- a 4-layer stack of BN in Ab Bc Ab Bc stacking, sites lettered from the bottom, anions in capitals: r2SCAN+rVV10 (remark: not checked against measurements) difference in mean electrostatic potential at the atomic sites (layer 2 minus layer 1, counted from the bottom) 138.4 mV, interlayer charge transfer (electrons moving from layer 1 up to layer 2) -3.28 ×10¹² cm⁻², difference in mean electrostatic potential at the atomic sites (layer 3 minus layer 2, counted from the bottom) -115.7 mV, interlayer charge transfer (electrons moving from layer 2 up to layer 3) 3.25 ×10¹² cm⁻², difference in mean electrostatic potential at the atomic sites (layer 4 minus layer 3, counted from the bottom) 90.4 mV, interlayer charge transfer (electrons moving from layer 3 up to layer 4) -2.98 ×10¹² cm⁻²
- CH2ICHO* → CH2ICO* + H* on Ru(0001): harmonic transition-state theory on RPBE//rev-vdW-DF2 (remark: a reactant or product has no intact minimum; further bonds break past the saddle) log10 of the forward rate constant in s⁻¹ at 200 °C 13.0, log10 of the forward rate constant in s⁻¹ at 300 °C 13.1, log10 of the forward rate constant in s⁻¹ at 400 °C 13.1, log10 of the reaction probability per gas-surface collision at 300 °C -0.5
- IGZO (InGaZnO4) (space group P2/m), In-site vacancy (V_In), Ga and Zn ordered in rows, charge 0, spin 1/2, on the In site with 6 O at a mean 2.19 Å, about C1 symmetry, nucleus: Zn with 5 O at 1.92 to 2.22 Å, 2.99 Å from the atom with the most spin: DD-PBE0 on HSE06 geometries (remark: the state is in doubt) CQ(⁶⁷Zn) 23.5 MHz, spin-up minus spin-down electron count in the atom's Voronoi cell 0.001 electrons
- monoclinic hafnium oxide (space group P2_1/c), Mg-vacancy pair (Mg_Hf–V_O), global-minimum configuration found for each charge state: DFT-HSE06 (remark: not checked against measurements) E_f(strained) − E_f(unstrained) for q = -2 at EF = E_VBM, hydrostatic ΔV/V0 = -1.5% 12 meV, E_f(strained) − E_f(unstrained) for q = -2 at EF = E_VBM, hydrostatic ΔV/V0 = +1.5% 3 meV, E_form(ε_biax = -2%) − E_form(ε_biax = 0), (001) plane, q = -2, EF = EV 131 meV, E_form(ε_biax = +2%) − E_form(ε_biax = 0), (001) plane, q = -2, EF = EV -145 meV, change in defect formation energy at -1% strain under uniaxial stress along [100], charge state -2, Fermi level at the VBM 82 meV, change in defect formation energy at +1% strain under uniaxial stress along [100], charge state -2, Fermi level at the VBM -85 meV
- first transition state in the aqueous cleavage of the Si-H bond of SiH3-H by OH⁻, 3 further explicit waters, etchant at 1 mol/L, associative path; at this point: Si-O forms: ωB97M-V/SMD//B3LYP-D4 Wiberg bond index of the Si–H bond to the leaving group 0.95, IAO-derived charge of the silicon center 0.59 e, IAO-derived partial atomic charge on the H being displaced -0.16 e, WBI(Si–O, forming) 0.13
- the gas-phase reaction [SnH2]2 → 2 SnH2: a collision-limit estimate on ωB97M-V//PBE0-D3(BJ) (remark: not checked against measurements) log10 k∞ (s⁻¹), upper bound, 200 °C 0.8, log10 k∞ (s⁻¹), upper bound, 300 °C 3.6, log10 k∞ (s⁻¹), upper bound, 400 °C 5.6
- aqueous equilibrium [Cu(C2O4)(H2O)]⁻ + C2O4²⁻ ⇌ [Cu(C2O4)2]³⁻ + H2O, ligand, in any protonation state: oxalate: r2SCAN-D4/SMD//B3LYP-D4 with 12 explicit outer waters (remark: the same calculation in ωB97M-V/SMD missed its lab check; the method's mean absolute error on like measurements is 1.9 log units) log10 K_assoc at T = 25 °C 0.0
- gaseous SiCl2(NH2)2, name: diaminodichlorosilane: CCSD(T)//ωB97X-D3(BJ) (remark: not checked against measurements; the ion is at best metastable) adiabatic electron affinity (AEA) -0.19 eV, vertical detachment energy (VDE) of the anion 2.11 eV